Within HSE06 hybrid DFT, the (20-1) surface of Ba2SnF8 in C2/m (ending in F over F and Ba, from the bulk band edges) is found to have an IP of 10.2 eV.
The (100) surface plane of CsP7 in Pbcm (outermost layer P, subsurface 2 P, from the bulk band edges) was studied in HSE06 hybrid DFT, where its IP equals 5.0 eV.
The (121) surface plane of YAlS3 in Pnma (outermost layer S (out of 3 S), subsurface 2 S (out of 3 S) and S, from the bulk band edges) was studied in HSE06 hybrid DFT, where its IP equals 6.6 eV.
The (10-10) surface plane of barium dodecahydro-closo-dodecaborate in P31c (outermost layer H (out of BH2), subsurface half a plane of H, BH (out of BH2) and BH, from the bulk band edges) was studied in HSE06 hybrid DFT, where its IP equals 8.4 eV.